Simulation summary

HSE06//r2SCAN+rVV10 predicts that the removal of one surface atom as GeCl2(g) on germanium (111) surface, fully chlorine-terminated with one Cl per top Ge atom, after adsorbing 3.2 Cl per nm² (1.25 nm² cell) (remark: not checked against measurements; a rebuilt layer, which a real surface needn't reach; an upper bound) has a ΔE$_{removal}$ at the most favorable site found, with any ligands drawn from the surface of 0.55 eV.
RPBE//r2SCAN+rVV10 predicts that the reaction C2H5* → H* + C2H4(g) (β-hydride elimination; the group's β H atom goes to a surface As atom that is bonded to its site) at two atoms of one trimer (As-C2H5 and bare As) on otherwise clean InAs(111)B-2×2 (1.92 nm² cell) (remark: not checked against measurements; other bonds change too; the surface rearranged as it relaxed) has a reaction energy with products at infinite separation of 0.78 eV, an energy change of reaction up to the adsorbed products of 0.94 eV and a desorption energy of the volatile product of -0.16 eV.
r2SCAN+rVV10 gives the etch step (*NH)SiF(CH3)2 + HCl(g) → *NH2 + SiClF(CH3)2(g) (HCl breaking the last Si-N back bond) on OH-terminated SiO$_{2}$(101) (α-cristobalite, single silanols, 4.9 OH nm⁻²) (1.63 nm² cell) (remark: this method missed its lab check on barriers; a higher saddle may lie on the way; the saddle covers only a later part of the step) a forward barrier from the adsorbed state of 0.74 eV and a TS energy relative to isolated reactants of 0.10 eV.
HSE06-D3(BJ)//r2SCAN+rVV10 gives the etch step CH2F2(g) → CH2 (on 1 N) + 2 F (each on 1 Al), with the surface's Al-N formed, and Al-N parted (CH2F2 breaking its C-F bond) on pristine AlN(10$\bar{1}$0) (0.93 nm² cell) (remark: not checked against measurements; crowded by its periodic images) a forward barrier from the adsorbed state of 1.06 eV, a TS energy relative to isolated reactants of 0.19 eV and a backward activation energy E$_{a}$,b of 5.67 eV.
PBE0-D3(BJ)//ωB97X-D3(BJ) gives the gas-phase formation of SiH$_{3}$F and BH$_{2}$F from SiH$_{2}$F$_{2}$ and BH$_{3}$ via ligand exchange (remark: not checked against measurements) an activation enthalpy ΔH‡ at 298 K for the singlet pathway from isolated reactants of 33.0 kJ/mol.
LAK on r2SCAN geometries gives an In atom (bonded to 6 O; 3.92 Å from the defect) at an O vacancy holding two H (charge 0; as two H on metals; the missing O was bonded to 1 In and 2 Ga; nearest metals In at 1.9 Å, Ga at 2.0 Å, Ga at 2.5 Å, Ga at 3.2 Å and Ga at 3.6 Å) in a-In–Ga–Zn–O with cation ratio In:Ga:Zn = 2:3:1 (remark: such values missed their lab check, which had only other elements; a learned potential made the glass; includes a lasting rearrangement of the glass) a quadrupole coupling constant C_Q of ¹¹⁵In of 260 MHz.
DFT-r2SCAN gives cubic boron arsenide (BAs) (F$\bar{4}$3m) (under a constant hydrostatic tension of 2 GPa, in tension along [111], other stresses relaxed, stress and strain counted from the hydrostatic state) an interatomic distance of the most elongated B-As neighbor pair at 12.5% strain in tension of 2.361 Å, an interatomic distance of the most elongated B-As neighbor pair at 14.1% strain in tension of 2.412 Å, an interatomic distance of the most elongated B-As neighbor pair at 15% strain in tension of 2.442 Å, an interatomic distance of the most elongated B-As neighbor pair at 16.2% strain in tension of 2.491 Å and an interatomic distance of the most elongated B-As neighbor pair at 17.5% strain in tension of 2.548 Å.
rev-vdW-DF2 gives AlHI$_{2}$ on the Al-terminated (10$\bar{1}$1) surface of Ni$_{2}$Al$_{3}$ a ΔZPE_ads of 0.01 eV, a net charge of the adsorbed species by Bader analysis of -1.14 e, an adsorption-induced work function change at a coverage of one adsorbate per 1.21 nm² of 0.49 eV and a maximum harmonic vibrational wavenumber of the adsorbate of 1843 cm^-1.